aminated (001) facet of monoclinic HfO2 with bridge sites occupied by NH2 at 3.8 groups/nm² and OH at 3.8 groups/nm², reaction N-H* + HfCl4 → N-HfCl3* + HCl, surface cell area 1.06 nm², p = 10 Pa; transition-state theory on rev-vdW-DF2//r2SCAN+rVV10 (remark: this method missed its lab check on sticking probabilities; the slab has a lower form; with estimated vibrations); log10 of the surface reaction rate constant relative to the adsorbed state, k in s⁻¹, T = 250 °C -0.1